(101) surface of α-cristobalite SiO2 with 4.9 Q³ silanols/nm², band of the scissor of OH2 bonded to La (one mode per cell) at the reacting site after the step La-O-H* + Hf(NMe2)4 → La-O-Hf(NMe2)3* + HNMe2 (earlier: LaCp3 binds at O-H and loses Cp as CpH, then H2O replaces the grafted group's Cp with OH, releasing CpH (twice)), supercell cross-section 1.6 nm² by r2SCAN+rVV10 (remark: such values missed their lab check in r2SCAN+rVV10; other bonds also changed, which the equation doesn't show; the product may have lower forms) => ω_harm 1609 cm^-1, harmonic vibrational frequency upon H-to-D isotopic substitution 1174 cm^-1